crystal & symmetry & system & functional & result \\
\hline
IrRu$_3$Hf$_4$ & - & (100)-oriented slab, ~11 Å thick ({110} of the parent cubic lattice), outermost Ru replaced by Pt & PBEsol & electronic density of states near the Fermi level (within about 0.2 eV) 0.429 states/eV per atom \\
VNb$_2$TaN$_4$ & P3m1 & - & r2SCAN & elastic constant C$_{33}$ 842.1 GPa; elastic constant C$_{44}$ 229.4 GPa; ν$_H$ 0.216; longitudinal acoustic velocity (polycrystalline average) 8.274 km/s; transverse elastic wave velocity in the polycrystal 4.980 km/s; Debye temperature Θ$_D$ from the average sound velocity 753.5 K \\